Computed values

Q: What does r2SCAN+rVV10 + harmonic transition-state theory on rescaled rev-vdW-DF2 geometries and vibrations give for outward N diffusion at the C49-TiSi$_2$(021) surface with Si termination (axes a < c < b, the most weakly bound atom of an adsorbed layer of 4.9 N atoms/nm² (4 per cell), with the others left on the surface, from its most stable site up to 2.37 Å deep to that on the surface) (remark: not checked against measurements; the real surface would probably be partly covered by its own adatoms)?
A: The log10 of the rate coefficient in 1/s at 200 °C is 5.3, the log10 of the rate coefficient in 1/s at 300 °C is 6.6 and the log10 of the rate coefficient in 1/s at 400 °C is 7.6.

Task: estimate the transition-state theory on r2SCAN+rVV10 result for the reaction S-S + NH3 → S-NH2 + H-S of one molecule with one S-S bond in amorphous-phase GeS$_2$ (at one 2.05 Å bond picked for a low transition state and for a low product, with the attacked S bonded to 1 S and 1 Ge, and the leaving S to 1 S and 1 Ge at an angle of 104° to the bond) (remark: not checked against measurements; a learned potential made the glass; other bonds change too; may be several orders of magnitude too high; includes the molecule's move from another atom, where it may react more easily; no tunnelling or back reaction).
Answer: common logarithm of the rate constant in s⁻¹ at T = 25 °C, given a molecule neighboring the bond -19.9

Task: estimate the transition-state theory on r2SCAN+rVV10 result for the reaction Si-C + H2S → Si-SH + H-C of one molecule with one Si-C bond in amorphous hydrogenated silicon carbide (a-SiC:H) containing 42 at.% hydrogen (Si$_{40}$C$_{44}$H$_{60}$ model) (a 1.89-Å bond chosen so that the product is low in energy, with 4 C on the attacked Si and 1 H plus 3 Si on the leaving C at 84°, 113° and 116° to the bond) (remark: not checked against measurements; the glass is a bond-switching model; may be several orders of magnitude too high; the highest of 2 saddles; rough, as the saddle's unstable mode wasn't resolved; no tunnelling or back reaction).
Answer: common logarithm of the rate constant in s⁻¹ at T = 25 °C, given a molecule neighboring the bond -16.2 and log10(r/s⁻¹) for the per-bond rate r at 25 °C and an equilibrium gas pressure of 1 bar -28.2

Task: estimate the BEEF-vdW + harmonic transition-state theory on rescaled rev-vdW-DF2 geometries and vibrations result for inward diffusion of F at the Al-terminated (110) surface of the γ phase of TiAl (indices of the four-atom cell, the most weakly bound atom of an adsorbed layer of 4.4 F atoms/nm² (3 per cell), with the others left on the surface, from its most stable site on the surface to that up to 2.15 Å deep) (remark: not checked against measurements; the saddle leads to a state with another adatom moved).
Answer: log10 of the rate coefficient in 1/s at 200 °C -15.2, log10 of the rate coefficient in 1/s at 300 °C -10.3 and log10 of the rate coefficient in 1/s at 400 °C -6.9

Q: What does transition-state theory on r2SCAN+rVV10 give for the reaction Y-O + NH3 → Y-NH2 + H-O of one molecule with one Y-O bond in amorphous-phase Y$_2$Si$_2$O$_7$ (one 2.26 Å Y–O bond picked for a low transition state and a low product, attacked Y bonded to 8 O, leaving O bonded to 1 Si and 2 Y at 98° and 141° to the bond) (remark: not checked against measurements; a learned potential made the glass; other bonds change too; the search is unsure in glasses with a metal; the attacked bond doesn't fully break; no tunnelling or back reaction)?
A: The common logarithm of the rate constant in s⁻¹ at T = 400 °C, given a molecule neighboring the bond is 7.9, the log10(r/s⁻¹) for the per-bond rate r at 400 °C and an equilibrium gas pressure of 1 bar is 4.8, the common logarithm of the rate constant in s⁻¹ at T = 900 °C, given a molecule neighboring the bond is 10.1 and the log10(r/s⁻¹) for the per-bond rate r at 900 °C and an equilibrium gas pressure of 1 bar is 4.9.

Task: estimate the rev-vdW-DF2 + harmonic transition-state theory result for O in-diffusion at the Ni-terminated δ-Ni$_2$Si(100) surface (a, b, c labelled so that b < a < c, most weakly bound adatom of the O layer at 9.6 atoms per square nanometre (5 per cell), all other adatoms left adsorbed, from the lowest-energy site on the surface to the lowest-energy site no deeper than 2.15 Å) (remark: not checked against measurements; metastable, as a structure with another adatom moved lies lower; magnetic, but relaxed without spin; the highest saddle may be that of a move along the surface; the saddle leads to a state with another adatom moved).
Answer: log10 of the rate coefficient in 1/s at 200 °C 6.3, log10 of the rate coefficient in 1/s at 300 °C 7.5 and log10 of the rate coefficient in 1/s at 400 °C 8.4

Task: estimate the RPBE + harmonic transition-state theory on rescaled rev-vdW-DF2 geometries and vibrations result for inward transport of oxygen atoms at the (0001)-oriented titanium surface (1.9 O atoms per nm², from the lowest-energy adsorption site to the lowest-energy subsurface site at depth ≤ 2.15 Å) (remark: the same calculation in rev-vdW-DF2 missed its lab check; magnetic, but relaxed without spin).
Answer: log10 of the rate coefficient in 1/s at 200 °C -6.6, log10 of the rate coefficient in 1/s at 300 °C -3.2 and log10 of the rate coefficient in 1/s at 400 °C -0.7

Task: estimate the RPBE + harmonic transition-state theory on rescaled rev-vdW-DF2 geometries and vibrations result for outward hopping of O atoms at the RuAl(110) surface with Al/Ru termination (5.3 at./nm² of adsorbed O (4 per simulation cell), weakest-bound atom migrating from the deeper (2.15–4.3 Å) to the shallower (≤ 2.15 Å) subsurface region, most stable site in each, others as surface spectators) (remark: not checked against measurements).
Answer: log10 of the rate coefficient in 1/s at 200 °C 1.9, log10 of the rate coefficient in 1/s at 300 °C 3.9 and log10 of the rate coefficient in 1/s at 400 °C 5.2